Computed values

We ran rVV10 on hexagonal CoSiV [P63mc] and found that its DOS within ~0.2 eV of E_F is 0.319 states/eV per atom. We ran DFT-HSE06 on Sb substituting for Se in Cd5Se2Te3 [Cm] (1 in 6) (remark: doubtful: it includes the strain energy of another functional's geometry) and found that its ΔE_sub is 2.37 eV. When a neutral Sr vacancy (V(Sr)) in tetragonal AgAl4Pt3Sr2 [P-4m2] (supercell size: 30 atoms, reference: pure elements) is calculated with DFT-HSE06 (remark: doubtful: it includes the strain energy of another functional's geometry), the energy of formation is 3.05 eV. When a neutral Ni vacancy (V(Ni)) in rhombohedral F6MnNi [R-3] (supercell size: 32 atoms) is calculated with DFT-r2SCAN, the average outward relaxation of the first-neighbor shell around the defect is 0.083 Å and the max. displacement of host atoms is 0.091 Å.